Computed values

Formula & System & Theory & Remark & Result \\
\hline
F-terminated amorphous SiO$_{2}$ (4.1 F nm⁻²) & reaction Mo(CO)6 → Mo(CO)5* + CO, 1.45 nm² supercell & optB88-vdW//r²SCAN+rVV10 & not checked against measurements; one patch of a glass that a learned potential made; the slab has a lower form & reaction energy (from the separated reactants to the adsorbed products) 0.69 eV; reaction energy (from the separated reactants to the separated products) 0.85 eV; desorption energy of the gaseous product 0.16 eV \\
Y-substituted wurtzite Al$_{0.67}$Sc$_{0.33}$N (2.08% cation-site substitution) & no applied stress, one SQS realization with cell contents Al$_{31}$Sc$_{16}$YN$_{48}$, uniformly poled (one domain) & LDA & not checked against measurements & elastic constant C11 303 GPa; elastic constant C12 158 GPa; elastic constant C13 142 GPa; elastic constant C33 183 GPa; elastic constant C44 101 GPa \\
β-Si$_{3}$N$_{4}$(0001) termination carrying 6.0 NH$_{2}$ + 6.0 NH per nm² & Si atom (in Cl3Si; bonded to 3 Cl, and to N of the surface) of the adsorbed product of the step N-H* + SiCl4 → N-SiCl3* + HCl, adsorption density 0.67 nm⁻² & r²SCAN ΔSCF on r²SCAN+rVV10 geometries & its lab check passed, but had no case like this; the product may have lower forms & core-level Si 2p3/2 binding energy (from the vacuum level of the adsorbate-free surface, calibrated to one measured line) 107.38 eV; core-level Si 2p3/2 binding-energy shift (relative to the substrate's own line) 2.71 eV; initial-state part of the Si 2p3/2 shift (relative to the substrate's own line) 2.45 eV; final-state (screening) part of the Si 2p3/2 shift (relative to the substrate's own line) 0.26 eV \\
ZnO (P63mc) with Si on 6.25% of the Zn sites (2.6×10²¹ cm⁻³) & periodic array of neutral dopants, at the undoped r2SCAN lattice, no spin-orbit coupling & LAK on r²SCAN geometries & not checked against measurements & Fermi level above the conduction band edge (undoped host with as many electrons in rigid bands) 2.376 eV; density of states at the Fermi level (undoped host with as many electrons in rigid bands) 5e+21 per eV per cm³ \\
gas-phase dissociation SiMe2Br → SiMeBr + CH3 & - & PBE0-D3(BJ)//ωB97X-D3(BJ) & not checked against measurements & bond dissociation energy at 0 K 2.53 eV \\
clean RuAl(110) & C atom (bonded to 3 H and Si; one of 2 alike) of intact adsorbed SiMe2(NMe2)2, adsorption density 1.00 nm⁻² & r²SCAN on r²SCAN+rVV10 geometries & - & Bader charge of C (ground state) -0.84 e; range of the initial-state C 1s shifts over the like atoms (highest less lowest) 0.10 eV \\
bare Pt(111) slab & reaction Mo(MeCp)(CO)2(NO) → C8H6MoNO3* + H* (by C-H scission; Mo(MeCp)(CO)2(NO) = dicarbonyl(methylcyclopentadienyl)(nitrosyl)molybdenum), 1.07 nm² supercell & RPBE//r²SCAN+rVV10 & not checked against measurements; its electronic state is in doubt & reaction energy (from the separated reactants to the adsorbed products) 0.04 eV \\
amorphous In-Ga-Zn-O (In:Ga:Zn = 1:4:1) & In atom (bonded to 5 O; 3.92 Å from the defect) at interstitial H (charge +1; as a hydroxyl; nearest metals Ga at 2.4 Å, Ga at 2.5 Å, Ga at 2.6 Å, Ga at 2.6 Å and In at 2.7 Å) & LAK on r²SCAN geometries & such values missed their lab check, which had only other elements; a learned potential made the glass & quadrupole coupling C_Q of ¹¹⁵In -279 MHz \\
gas-phase ion-pair formation e⁻ + AlCl(OSiMe3) → AlCl⁻ + OSiMe3⁺ (rearranged) + e⁻ & - & ωB97M-V//ωB97X-D3(BJ) & not checked against measurements & thermochemical threshold energy at 0 K 9.41 eV \\
gas-phase reaction Al(vinyl)Cl2 → AlHCl2 + C2H2 & - & r²SCAN-D4//PBE0-D3(BJ) & not checked against measurements & reaction enthalpy at 298 K 200.7 kJ/mol \\
hydroxylated MgO(111), with 13.1 bridging OH per nm² & band of the O-H stretch of weakly hydrogen-bonded OH bonded to three Mg (3 modes per cell) at the reacting site after the step O-H* + SiMe3(NMe2) → O-SiMe3* + HNMe2, 0.9 nm² cell & r²SCAN+rVV10 & such values missed their lab check in r2SCAN+rVV10; the product may have lower forms; rough for a hydrogen-bonded group & anharmonic wavenumber (Morse estimate) 3752 cm-1 \\
Ru(acac)(CO)2 adsorbed on Ru(0001) precovered with 15.7 Si per nm² & 1.59 nm² cell, acac: acetylacetonate & r²SCAN+rVV10//rev-vdW-DF2 & the same calculation in rev-vdW-DF2 missed its lab check on clean surfaces; the search may have missed a lower arrangement of the layer; it binds differently on the clean surface & change in adsorption energy from the clean surface (positive if weaker) 0.13 eV \\